We ran r2SCAN on Sn4V6YGe2 (P6/mmm, #191) and found that its minimum V–Ge interatomic distance is 2.62 angstrom, its minimum V–Sn interatomic distance is 2.84 angstrom and its minimum Y–Sn interatomic distance is 3.00 angstrom.